Simulation summary

DFT-r2SCAN run on an O vacancy in amorphous Ga-Zn oxide (Ga:Zn = 5:1), 174-atom sample no. 4 (remark: a learned potential made the glass; not checked against measurements) finished: mean energy over all O sites, relative to the most stable form found (charge +2, each only locally relaxed) = 1.59 eV